Computed values

Pb$_4$SnS$_2$Se$_3$ in R$\bar{3}$m; PET-OMat-S (machine-learned potential); C44 38.61 GPa; Poisson's ratio from the Hill-averaged bulk and shear moduli 0.286; longitudinal sound speed in the polycrystalline material 3.302 km s⁻¹; polycrystalline shear wave velocity 1.809 km s⁻¹; Debye temperature derived from elastic moduli 196.8 K
MnRu5Ga4 in P4/mmm, on the lattice of MnCo5Ga4; MACE-MPA-0 (machine-learned potential); C44 184.7 GPa; Poisson's ratio from the Hill-averaged bulk and shear moduli 0.328; longitudinal sound speed in the polycrystalline material 7.210 km s⁻¹; polycrystalline shear wave velocity 3.648 km s⁻¹; Debye temperature derived from elastic moduli 532.6 K
V8FeCoZn2 in I4/mmm; PET-OMat-S (machine-learned potential); C44 55.48 GPa; Poisson's ratio from the Hill-averaged bulk and shear moduli 0.400; longitudinal sound speed in the polycrystalline material 5.587 km s⁻¹; polycrystalline shear wave velocity 2.283 km s⁻¹; Debye temperature derived from elastic moduli 325.9 K
Hg$_2$MgSeTe$_2$ in P3m1, cell parameters taken from Hg$_2$CdSeTe$_2$; DFT (r2SCAN); C44 12.04 GPa; Poisson's ratio from the Hill-averaged bulk and shear moduli 0.326; longitudinal sound speed in the polycrystalline material 2.997 km s⁻¹; polycrystalline shear wave velocity 1.524 km s⁻¹; Debye temperature derived from elastic moduli 158.0 K